Simulation summary

With r²SCAN+rVV10, we obtain for the (001) surface of Y3Se4 (C2/m) (ending in Se over Y) an azimuthally averaged tensile surface stress of 0.1 N/m.
Calculations on V₅Ge₃ (100) (I4/mcm) (outermost layer V, subsurface Ge) with r2SCAN yield an azimuthally averaged tensile surface stress of 1.3 N/m.
Calculations on ZnF₂ (010) (Pbcn) (outermost layer 2 F, subsurface Zn) with r2SCAN yield an azimuthally averaged tensile surface stress of 0.7 N/m.
Calculations on CaPtIn₂ (001) (Cmcm) (outermost layer In, subsurface CaPt) with r2SCAN yield an azimuthally averaged tensile surface stress of 1.0 N/m.
Calculations on ScPdSi (001) (Pnma) (outermost layer Pd, subsurface Si) with r2SCAN yield an azimuthally averaged tensile surface stress of 2.3 N/m.
With r2SCAN, we obtain for Y₂BiO₅ (211̄) (P2₁/c) (outermost layer half a layer of Y, subsurface 2 O (out of YO₂), Bi (out of YBi), 2 O (out of YO₂), O, Bi, Y (out of YO₂), 2 O, Y (out of YBi), Y (out of YO₂), 2 O, O, half a layer of Y and O) an azimuthally averaged tensile surface stress of 0.9 N/m.
Calculations on the (001) surface of Ti6CN2 (P42/mnm) (ending in Ti2N over Ti2C) with r2SCAN yield an azimuthally averaged tensile surface stress of 0.0 N/m.
Calculations on the (110) surface of SrCaAuBi (F-43m) (ending in SrCaAuBi over SrCaAuBi) with r²SCAN+rVV10 yield an azimuthally averaged tensile surface stress of 1.0 N/m.
Calculations on chalcopyrite GaAlN₂ (101) (outermost layer half a layer of N, subsurface Ga) with r2SCAN yield an azimuthally averaged tensile surface stress of -0.2 N/m.
With r2SCAN, we obtain for B33 ZrPd (010) (outermost layer Zr, subsurface Pd) an azimuthally averaged tensile surface stress of 1.6 N/m.
With r2SCAN, we obtain for PdAuSe₄ (100) (P2/m) (outermost layer Se, subsurface Se and PdAu) an azimuthally averaged tensile surface stress of 0.8 N/m.
Calculations on ThIr₂Si₂ (100) (P4/nmm) (outermost layer ThIr₂Si₂, subsurface ThIr₂Si₂) with r2SCAN yield an azimuthally averaged tensile surface stress of 2.9 N/m.
With r2SCAN, we obtain for MoRuP (100) (Pnma) (outermost layer P, subsurface Ru) an azimuthally averaged tensile surface stress of -1.1 N/m.
Calculations on the (0001) surface of BiScMoO6 (P-31c) (ending in half a plane of Bi over 3 O) with r2SCAN yield an azimuthally averaged tensile surface stress of -1.4 N/m.
With r2SCAN, we obtain for the (101) surface of RuP (Pnma) (ending in P over P and Ru) an azimuthally averaged tensile surface stress of 4.5 N/m.
Calculations on the (010) surface of Ti6N5 (C2/m) (ending in half a plane of Ti2N over Ti2N2) with r2SCAN yield an azimuthally averaged tensile surface stress of 1.4 N/m.